Within PW91, CoCu₃Al₅ (P2/m) is found to have a DOS within ~0.2 eV of EF of 0.437 states/eV per atom, a spin polarisation of the electronic states near the Fermi level of -12.46 % and a highest spin magnetic moment among all atomic sites of 0.564 Bohr magnetons.
AgAu₄Pd (P6̄m2) was studied in GGA-PBEsol, where its DOS within ~0.2 eV of EF equals 0.340 states/eV per atom.
Within r²SCAN, ZrPtSi4 (Amm2) (at 12 GPa) is found to have a DOS within ~0.2 eV of EF of 0.408 states/eV per atom.
TiSiN (I41md) (+1.6% biaxial strain in the (001) plane) was studied in GGA-PBE, where its DOS within ~0.2 eV of EF equals 0.538 states/eV per atom, its spin polarisation of the electronic states near the Fermi level equals 12.70 %, its highest spin magnetic moment among all atomic sites equals 0.514 Bohr magnetons, its energy difference ΔE with respect to the unstrained lattice equals 3.766 meV per atom and its half-trace of the in-plane stress tensor (compression negative) equals 3.710 GPa.